First-principles data

amorphous InGaZnO4 (a-InGaZnO4), Ga atom (bonded to 4 O; 3.55 Å from the defect) at an O vacancy holding one H (charge +1; as H on metal; the missing O was bonded to 2 In and 2 Zn; nearest metals In at 2.0 Å, Zn at 2.2 Å, Zn at 2.2 Å, In at 2.6 Å and Zn at 3.2 Å) by HSE06 on r2SCAN geometries (remark: such values missed their lab check; a learned potential made the glass) → ⁷¹Ga quadrupolar coupling constant C_Q 8.4 MHz